First-principles data

brucite-type H2CoO2 by r2SCAN+rVV10+SOC -> calculated E_gap 0.00 eV
Cd2Zn3S2Te3 (space group R3m), (11-20) facet, 4.2 Å thick film by vdW-DF-cx -> calculated E_gap 2.53 eV
Mg4PdBi, (001)-oriented slab, thickness ≈ 10 Å, indices referred to the ordered cell, In substituted for the outermost Mg by HISS+SOC -> calculated E_gap 0.00 eV
TiV2Si6 (space group C222), (001) surface, 12.8 Å film by hybrid DFT (HSE06) -> calculated E_gap 0.00 eV
BaCaCdAsBi (space group Cmc21), (110) facet, 8.9 Å thick film by hybrid DFT (HSE06) -> calculated E_gap 1.19 eV
GaAl2PSb2 (space group Cm) by HSEsol -> calculated E_gap 1.31 eV
Sr2Sn, (001)-oriented slab, ~10 Å thick, outermost Sr replaced by Ba by HISS -> calculated E_gap 0.45 eV
CoAu8 (space group I4/mmm), (100) facet, 4.3 Å thick film by PBEsol+DMFT (remark: not the ground state) -> calculated E_gap 0.00 eV